DFT results

r2SCAN run on monoclinic Ag2Y2TeSSe2 (space group Cm) finished: energy of formation = -1.4 eV per atom